DFT results

Formula; Case; Theory; Remark; Result
hydroxylated monoclinic HfO2(-111) surface (2.3 terminal OH/nm², 2.3 bridging OH/nm²); "surface Hf atom (bonded to 6 O, and to O of the adsorbate; 1.6 Å below the adsorbate-free surface's top heavy atom; one of 2 alike) beside the adsorbed product of the step O-H* + VO(OiPr)3 → O-VO(OiPr)2* + iPrOH, at a coverage of 0.76/nm²"; HSE06 ΔSCF on r²SCAN+rVV10 geometries; "its lab check passed, but had no case like this; its calibration, in a metal, may not carry over; the product may have lower forms; less sure for a transition metal in a compound"; Hf 4f7/2 core-level binding energy (CLBE, from the surface's pre-adsorption vacuum level, aligned to one measured peak) 21.46 eV
OH-terminated α-cristobalite SiO2(101) bearing 4.9 single Si–OH groups per square nanometer; "C atom (in C2H6Ga; bonded to 3 H and C) of the adsorbed product of the step O-GaEt2* → O-GaHEt* + CH2=CH2 (earlier: GaEt3 binds at O-H and loses Et as C2H6), at a coverage of 0.61/nm²"; r²SCAN on r²SCAN+rVV10 geometries; the product may have lower forms; "ground-state q_Bader(C) 0.12 e; Q_Bader of C (final state, incl. core-hole charge) -1.07 e; ΔN_Bader of the adsorbate (core-hole state minus ground state, overestimates charge transfer) 0.08"